First-principles data

GGA-PBE gives N₂PbTi [P6̄m2, #187] an average volume per atom of 15 A^3/atom.
GGA-PBEsol predicts that Bi4PO4I [C2/m] (remark: doubtful: the gap is so narrow that the bands may be inverted) has a conduction-band effective mass of 0.13 m_e.
RPBE predicts that CaCu₅ [P6/mmm, #191] has an enthalpy of formation of -0.1 eV per atom.
r²SCAN predicts that Cl₃CsCu₂ [Cmcm, #63] ((001) biaxial strain, ε = +1.6%) has a longest Cs–X distance (X = first-shell neighbor) of 3.620 angstrom and a relative change in the (001) interplanar spacing of -1.238 %.